Computed values

Calculations on Sc on Ga's site next to interstitial H in wurtzite GaN (P63mc) (net spin 1 μB at charge 0 and 0 μB at charge -1) with r2SCAN + one-dimensional multiphonon theory with HSE06 coupling (remark: one charge is never the lowest (negative U); the pair isn't bound at some charges; from an extrapolated curve; other routes probably dominate; such values missed their lab check badly, and real capture can be far faster) yield a hole capture cross section by direct multiphonon emission at 300 K for the defect in charge state -1 of 1.1e-14 cm². Calculations on Zn on Si's site next to interstitial Fe in diamond cubic Si (Fd-3m) (net spin 4 μB at charge 0 and 3 μB at charge -1) with HSE06 + one-dimensional multiphonon theory (remark: the carrier changes its orbital on the way; from an extrapolated curve; other routes probably dominate; such values missed their lab check badly, and real capture can be far faster) yield a direct nonradiative multiphonon electron capture cross section at T = 300 K, initial charge state 0 of 3.1e-17 cm², a direct nonradiative multiphonon electron capture cross section at T = 150 K, initial charge state 0 of 2.8e-18 cm², a direct nonradiative multiphonon electron capture cross section at T = 450 K, initial charge state 0 of 1.2e-16 cm², an electron trapping coefficient at 300 K via direct multiphonon emission, trap charge state 0 prior to capture of 6.4e-10 cm³/s and a thermal activation energy of σ<sub>n</sub> near 300 K, electron capture at q = 0 of 0.09 eV. Calculations on substitutional Tc on the Hf site in baddeleyite-type HfO<sub>2</sub> (spin magnetic moments of 1 and 2 μB in charge states +2 and +1, respectively) with r2SCAN + one-dimensional multiphonon theory with HSE06 coupling (remark: the host also self-traps holes; such values missed their lab check badly, and real capture can be far faster) yield a hole capture cross section by direct multiphonon emission at 300 K for the defect in charge state +1 of 6.3e-19 cm². With HISS + one-dimensional multiphonon theory with HSE06 coupling, we obtain for P on Si's site next to interstitial H in 4H-SiC (P63mc) (on the hexagonal site of Si, net spin 1 μB at charge +1 and 0 μB at charge 0, in a metastable form at charge +1) (remark: one charge is never the lowest (negative U); other routes probably dominate; such values missed their lab check badly, and real capture can be far faster) a direct nonradiative multiphonon electron capture cross section at T = 300 K, initial charge state +1 of 2.8e-22 cm². With r2SCAN + one-dimensional multiphonon theory with HSE06 coupling, we obtain for Rh on Ga's site in InGaZnO4 (P2/m) (with its cations ordered, net spin 1 μB at charge +1 and 2 μB at charge 0) (remark: such values missed their lab check badly, and real capture can be far faster) a direct nonradiative multiphonon electron capture cross section at T = 300 K, initial charge state +1 of 1.9e-14 cm² and a hole capture cross section by direct multiphonon emission at 300 K for the defect in charge state 0 of 9e-17 cm².